DFT results

Within r2SCAN-L, YBiO4 [P2/c, monoclinic] (element: O) is found to have an average ¹⁷O isotropic shielding of -226 ppm and a spread of ¹⁷O σ_iso over crystallographic sites of 43 ppm.